compound; space group; method; shear modulus [GPa]; Young's modulus (Y) [GPa]
rock-salt CaTe; Fm-3m; r²SCAN; 26; 65
Fe2NiLu3O9; Cc, monoclinic; r2SCAN+U; 69; 182
FeYC; P4_2/mmc, tetragonal; r²SCAN; 63; 160
Mn6V3Nb; P4/mmm, tetragonal; r²SCAN; 74; 180